Task: estimate the r2SCAN result for monoclinic AgSr6N [C2/m, #12].
Answer: mean distance from the Ag site to its 6 nearest neighbours 3.193 Å